Computed values

Calculations on the (11-20) surface of BaRh2Zn [R-3m] (6.6 Å film) with DFT-r2SCAN yield a density of states within about 0.2 eV of the Fermi energy of 0.854 states/eV per atom.
Calculations on a 2D sheet of ReSeTe [P-1] (2 layers) with rev-vdW-DF2 yield an ionization potential (IP) of 4.9 eV.
With r2SCAN+SOC, we obtain for the (110) surface of Zr2Ru3PdSi3 [Amm2] (5.3 Å film) a density of states within about 0.2 eV of the Fermi energy of 0.534 states/eV per atom.
With DFT (LDA), we obtain for Rh_Hg in β-mercury(II) sulfide (1 in 16) (remark: doubtful: the moment doesn't fit the electron count, so bands are partly filled on this k-mesh) a net spin magnetisation per cell of 2.028 μB and a largest local magnetic moment (spin contribution) of 1.155 μB.
Calculations on neutral V_As (site 2 of 2) in TaNb3As2P2 [C2] (32-atom cell, from the pure elements) with DFT-PBEsol yield a defect formation energy of 4.1 eV.
Calculations on Sc4As3Se [Pm-3m] with DFT-PBEsol yield a density of states within about 0.4 eV of the Fermi energy of 0.257 states/eV per atom, a Voigt–Reuss–Hill shear modulus of 60.13 GPa, a polycrystalline Young's modulus (Hill) of 148.7 GPa, a c11 of 216.5 GPa, a c12 of 32.79 GPa and a c44 of 44.99 GPa.
Calculations on W_Al (6-fold site) in δ-Pd2Al3 (2.38% W) with DFT-PBEsol yield a density of states within about 0.4 eV of the Fermi energy of 0.285 states/eV per atom.
Calculations on neutral v_Se (site 6 of 7) in a sheet of V2Pt3S3Se7 (30-atom cell) with DFT-r2SCAN (remark: doubtful: the moment doesn't fit the electron count, so bands are partly filled on this k-mesh) yield a net spin magnetisation per cell of 2.892 μB and a largest local magnetic moment (spin contribution) of 1.325 μB.
Calculations on a neutral B interstitial in Ta2NbN3 [P63/mmc] (48-atom cell, from the pure elements) with SCAN (remark: doubtful: it includes the strain energy of another functional's geometry) yield a defect formation energy of 3.2 eV.
With rSCAN, we obtain for the (010) surface of Mg2Cd2HgS5 [Cm] (8.2 Å film) (remark: doubtful: it includes the strain energy of another functional's geometry) an E_surf of 0.5 J/m².
Calculations on the (110) surface of Zr3AuC [Cmcm] (12.9 Å film) with DFT-HSE06 yield a calculated VBM–CBM gap of 0.0 eV.
Calculations on Sb_Bi (site 1 of 2) in Sr2Bi2O7 [Imma] (1 in 8) with RS-DDH yield a calculated maximum gap around the Fermi energy of 2.252 eV and a calculated HOMO-LUMO energy gap ΔE_HL of 2.252 eV.
Calculations on the (100) surface of marcasite-type osmium ditelluride (21.1 Å film) with DFT (LDA) yield a work function Φ of 4.6 eV.
Calculations on BaGa [I4/mmm] with DFT (LDA) yield a density of states within about 0.2 eV of the Fermi energy of 0.767 states/eV per atom.
Calculations on the (0001) surface of Ir7Rh2 [P-31m] (13.2 Å film) with DFT-PBEsol yield an E_surf of 2.6 J/m².
With optB88-vdW, we obtain for a thin (110)-oriented layer of NbWMo (about 8 Å thick ({10-10} on the underlying hexagonal axes)) a density of states within about 0.2 eV of the Fermi energy of 0.905 states/eV per atom.
With DFT-r2SCAN, we obtain for Pb_Tl in CsHgTlCl6 [P312] (1 in 6) a lattice parameter along the a axis of 6.894 Å, a lattice parameter c of 7.796 Å, a mean dopant–neighbour distance over the 6 closest atoms of 2.721 Å and a ΔV/V (per-atom volumes) of 0.554 %.
Calculations on the (010) surface of Y2PdGe [Amm2] (3.9 Å film) with PBEsol+DMFT yield a maximum long-time d-shell magnetic moment in the paramagnetic phase of 0.022 μB and a highest instantaneous on-site magnetic moment of the d electrons of 0.770 μB.
Calculations on Si_P in NiAs-type aluminum monophosphide [P63/mmc] (1 in 24) with DFT-HSE06 (remark: doubtful: it includes the strain energy of another functional's geometry) yield a substitution energy of 2.2 eV.
With DFT-r2SCAN, we obtain for the (101) surface of YScAg4 [P4/mmm] (10.0 Å film) an E_surf of 1.5 J/m².
Calculations on Ba2Zr2O5 [P4/mmm] with M06-SX yield a calculated maximum gap around the Fermi energy of 2.860 eV.
Calculations on a thin (0001)-oriented layer of Fe2Co3 (about 8 Å thick ({111} on the underlying cubic axes), with Ni for the outermost Co) with DFT-r2SCAN yield a density of states within about 0.2 eV of the Fermi energy of 0.781 states/eV per atom, an electron spin polarization in an energy window around E_F of -62.83 % and a largest local magnetic moment (spin contribution) of 3.037 μB.
Calculations on Ta_Sc in Sc2RhGa8 [Cmmm] (1 in 6) with HISS yield a density of states within about 0.4 eV of the Fermi energy of 0.255 states/eV per atom.
Calculations on Ru_Cu in chalcopyrite CuBSe2 (1 in 8) with DFT (LDA) (remark: doubtful: it includes the strain energy of another functional's geometry) yield a substitution energy of 2.8 eV.
Calculations on Cu4Mg2SiGeSe7S [Pm] with DFT-r2SCAN yield a harmonic mean of the directional hole effective masses of 0.395 m₀ and an enthalpy of mixing ΔH_mix from the Amm2 end members Cu4Mg2SiGeS8 and Cu4Mg2SiGeSe8 of 0.765 meV per atom.
With DFT-r2SCAN, we obtain for Au_Pd in ScZr2PdCu2Al3 [Amm2] (1 in 4) a substitution energy of 0.5 eV.
Calculations on the (001) surface of OsGa2 [Fddd] (10.9 Å film) with DFT-r2SCAN yield a mean nearest-neighbour distance of 2.551 Å, a z_max − z_min of the slab's atomic positions of 8.954 Å and a shortest interatomic distance of 2.491 Å.
With DFT-PBEsol, we obtain for HgZn2CdS4 [Pm] an average bond length from Zn to its 4 closest atoms of 2.363 Å and an average bond length from Cd to its 4 closest atoms of 2.494 Å.
With DFT-r2SCAN, we obtain for Pt3Ni4 [Immm] a lattice parameter along the a axis of 2.693 Å, a b-axis length of 3.571 Å, a lattice parameter c of 18.60 Å, a crystallographic density D_x of 15.23 g/cm^3, a mean nearest-neighbour distance of 2.573 Å and a shortest interatomic distance of 2.540 Å.
Calculations on neutral V_O (next to 3 Mg and 1 Zn) in ordered Mg0.5Zn0.5O [P63mc] (32-atom cell) with DFT-HSE06 yield a calculated maximum gap around the Fermi energy of 2.264 eV and a calculated HOMO-LUMO energy gap ΔE_HL of 2.264 eV. Experiment gives Mg0.5Zn0.5O (alloy) a band gap of 4.5 eV (film).
With DFT-PBEsol, we obtain for ScFeO3 [Pnma] a magnetic moment of 0.2 μB/atom.
Calculations on neutral Mo_Ni in MoRu2Ni [P4/mmm] (32-atom cell) with mBEEF yield a density of states within about 0.4 eV of the Fermi energy of 0.735 states/eV per atom.